Computed values

HSE06 hybrid DFT run on ScAlO3 perovskite (Pnma) finished: theoretical least direct gap = 6.77 eV
r2SCAN meta-GGA run on Cs2SiI6 (Fm-3m, no. 225) finished: energy of formation = -1.0 eV/atom
r²SCAN+rVV10 run on Tl3Si26 (R3m) finished: net moment = 0.0 μB/atom
HSE06 hybrid DFT run on TlLa11Nb4O28 (P1) finished: energy of formation = -3.2 eV/atom